V4CuTe8 (F-43m); DFT-r2SCAN; lattice parameter along the a axis 10.98 angstrom; crystallographic density Dx 6.454 g/cm^3; average nearest-neighbour interatomic distance 2.622 angstrom; minimum interatomic distance 2.559 angstrom
Zn8N4HF3 (C222); DFT-PBEsol (remark: doubtful); hole effective mass (harmonic mean over directions) 1.174 mₑ